DFT results

- Hg$_{3}$Cd$_{3}$S$_{2}$Se$_{4}$ (space group P1): BLYP (remark: doubtful: it includes the strain energy of another functional's geometry) E$_{form}$ -0.5 eV per atom